{"formula": "Hf₂TiSi₃C₆", "sg": "No. 8", "xc": "HSEsol", "remark": "doubtful: it includes the strain energy of another functional's geometry", "energy relative to the composition-weighted average of HfSiC₂ and TiSiC₂ in their R3m forms [meV per atom]": -2.466}